crystal & space group & method & shear modulus of elasticity [GPa] & elastic modulus (E) [GPa] \\
\hline
Ti$_{3}$Ca$_{2}$O$_{8}$ & C2/m, monoclinic & r2SCAN+rVV10 & 59 & 155 \\
Sn$_{18}$Al$_{14}$La$_{6}$Ge$_{2}$Sb$_{19}$ & P$\bar{3}$m1, trigonal & GGA-PBEsol & 25 & 65 \\
HfIr6InB & P4/nmm & r2SCAN meta-GGA & 137 & 354 \\
Bi$_{3}$Sn & Im$\bar{3}$m, cubic & r2SCAN+rVV10 & 24 & 63 \\
thorium sesquisulfide (Th$_{2}$S$_{3}$) & Pnma, orthorhombic & r2SCAN meta-GGA & 48 & 123 \\
RhGe & Pnma & r2SCAN meta-GGA & 64 & 170 \\
Ru2TaIn & Fm-3m & r2SCAN+rVV10 & 128 & 329 \\
Hf3ZrO8 & P1 & r2SCAN meta-GGA & 115 & 294 \\
ZrSnO4 & Pmn21 & r2SCAN meta-GGA & 98 & 255 \\
HgZnTe2 & I-42d & r2SCAN+rVV10 & 19 & 49 \\
ordered ZnSe$_{0.25}$S$_{0.75}$ & Amm2, orthorhombic & r2SCAN meta-GGA & 21 & 56 \\
Ga4Hf3Ge2O16 & C2/m & r2SCAN meta-GGA & 90 & 236 \\